According to TASK, an O vacancy decorated with 2 H atoms close to the a-Al₂O₃/bixbyite-In₂O₃(001) interface (distance to interface 1: 2.4 Å, bixbyite In₂O₃ side) (remark: one site in one model; a metastable level in HSE06; the passivant doesn't stay bonded at the defect; its depth differs with its charge; the same calculation in HSE06 missed its lab check) has an ε(+3/+2) relative to the valence band maximum of bixbyite In₂O₃ of 0.39 eV.